Computed values

HSE gives the point defect V(O) in Ge₃O₄ in No. 135 (Wyckoff site 8g, x = 0.33, y = 0.83, z = 0.25) (remark: further charges may be stable) a transition level above valence band (-1/-2) of 2.31 eV and a transition level below conduction band (-1/-2) of 0.87 eV.

r2SCAN+rVV10 with HSE06 band edges gives the point defect Nb(W) in W₇MoSe₁₆ in No. 187 (Wyck. 3k, x/a = 0.83, y/b = 0.17, z/c = 0.5) a transition level above valence band (0/-1) of 0.09 eV and a transition level below conduction band (0/-1) of 1.39 eV.

HSE gives the point defect In(Cd) in Suzuki-type Na₆CdCl₈ (remark: further charges may be stable) a transition level above valence band (+1/-1) of 3.80 eV and a transition level below conduction band (+1/-1) of 1.80 eV.

HSE gives the point defect V(O) in cubic scandia a transition level above valence band (+2/+1) of 3.44 eV, a transition level below conduction band (+2/+1) of 2.26 eV, a transition level above valence band (+1/0) of 4.22 eV, a transition level below conduction band (+1/0) of 1.48 eV, a transition level above valence band (0/-1) of 5.45 eV and a transition level below conduction band (0/-1) of 0.24 eV.